Simulation summary

monoclinic CsNa3O2 in C2/m | DFT (LDA) (remark: doubtful: it includes the strain energy of another functional's geometry) | formation energy: -1.4 eV per atom
monoclinic Hf3S8Zr in P2/m | PBE+D3(BJ) | formation energy: -1.7 eV per atom
orthorhombic Ni3Sn in Pmmn | PET-OMat-S (machine-learned potential) | formation energy: -0.2 eV per atom; vs measured: Ni3Sn (LT, P63/mmc): formation enthalpy = -99.6 kJ/mol (298 K, nominal composition Ni0.74Sn0.26, tin solution calorimetry)
trigonal SSeW in P-3m1 | PBE+D3(BJ) | formation energy: -0.7 eV per atom
tetragonal GeS2 in P4_2/nmc | DFT (LDA) (remark: doubtful: it includes the strain energy of another functional's geometry) | formation energy: -0.4 eV per atom; vs measured: GeS2 (phase not stated): formation enthalpy = -125.4 kJ/mol (298 K)
wurtzite HgS in P63mc | DFT-PBEsol | formation energy: -0.2 eV per atom; vs measured: HgS (α, P3121): formation enthalpy = -58 kJ/mol
tetragonal BaCu4O4Sr in I-4m2 | DFT-r2SCAN | formation energy: -1.5 eV per atom
tetragonal GeMoSi in I4mm | DFT-PBE (remark: doubtful: it includes the strain energy of another functional's geometry) | formation energy: -0.3 eV per atom
monoclinic SSnTe in Pm | PBE+D3(BJ) | formation energy: -0.3 eV per atom
FeCoB2 in Amm2 | SevenNet-l3i5 (machine-learned potential) | formation energy: -0.4 eV per atom
ZrO2 in P42/nmc | LAK (remark: doubtful: it includes the strain energy of another functional's geometry) | formation energy: -3.8 eV per atom; vs measured: ZrO2 (phase not stated): formation enthalpy = -1097 kJ/mol (298 K)
trigonal GeSe6Sn2 in P-31m | r2SCAN+rVV10 | formation energy: -0.3 eV per atom